Simulation summary

According to r2SCAN+rVV10, Reuss's bound at 300 K, Ag2CdGeTe4 in I-4 has a bulk modulus (Reuss bound) at 300 K calculated with r²SCAN of 44.9 GPa.
In the lab, ZrO2 (ZrO2 type, 7-coordinated, P21/c) shows a bulk modulus of 210 GPa. According to r2SCAN, Reuss's bound at 300 K, ZrO2 in P42/nmc has a bulk modulus (Reuss bound) at 300 K calculated with r²SCAN of 169.0 GPa.